First-principles data

Compound & Space group & Case & Theory & Remark & Result \\
\hline
trigonal VTaHf & P3m1 & - & DFT (LDA) & - & DOS near E$_{F}$ (about ±0.4 eV) 1.454 states/eV per atom; maximum local spin moment 0.000 μB \\
alpha-V$_{2}$Zn$_{3}$O$_{8}$ & - & point defect Ge$_{V}$, 1 in every 4 substituted & hybrid DFT (HSE06) & doubtful: it includes the strain energy of another functional's geometry & substitution energy 5.5 eV \\
tetragonal Ga$_{2}$Au$_{2}$Ba & P4/nmm & neutral point defect V$_{Ga}$ (5-fold site), relative to the pure elements, supercell of 40 atoms & DFT-PBEsol & - & E$_{f}$ 1.1 eV \\
hexagonal ScYCTe(11$\bar{2}$0) surface & P6$_{3}$mc & 5.5-Å-thick slab & DFT (r2SCAN) & - & surface formation energy 1.1 J/m2 \\